Calculated properties

Within r2SCAN+D3(BJ), gold on the mercury site (AuHg) in ordered Hg0.5Zn0.5S in P6_3mc, hexagonal (1/8 substitution) (remark: doubtful: the moment doesn't fit the electron count, so bands are partly filled on this k-mesh) is found to have a computed widest gap near the Fermi level of 0.502 eV and a computed gap between filled and empty levels of 0.000 eV.